## Ir2 Mo1 Ti3 (space group Cmmm, #65)
r2SCAN meta-GGA results
ρ(300 K): 18.7 μΩ cm

## Al3 As1 P2 (space group P63mc, #186)
DFT (PBEsol) results
remark: without LO-TO splitting
highest optical phonon frequency at Γ: 466 1/cm

## C3 In2 N6 (space group C2/m, #12), using the Y2C3N6 cell parameters
r2SCAN meta-GGA results
average nearest-neighbor distance: 1.430 Å
average In-site bond length (7 nearest neighbors): 2.424 Å

## Si1 Zn1 (space group R-3m, #166)
DFT (PBEsol) results
bulk resistivity × MFP, c direction: 5.680 10⁻¹⁶ Ω m²

## Ca2 Cu1 Pt3 (space group R-3m, #166)
optB86b-vdW results
atomic volume: 18.1 Å³/atom

## Cd1 Pb4 S1 Te4 (space group R-3m, #166), at 2 GPa
DFT (PBEsol) results
lowest zone-center optical phonon frequency (negative if imaginary): 35.16 1/cm

## Mn3 Nb2 V1 (space group P4/mmm, #123)
PET-OMat-S (machine-learned potential) results
stiffness matrix element C44: 66.46 GPa
Poisson's ratio νH in the Hill approximation: 0.313
vL (polycrystal): 6.327 km/s
polycrystalline shear wave velocity: 3.301 km/s
Debye temperature from elastic wave velocities: 460.1 K

## C1 N1 V2 (space group P3m1, #156)
PET-MAD-S 1.6 (machine-learned potential) results
remark: without LO-TO splitting
highest optical phonon frequency at Γ: 671 1/cm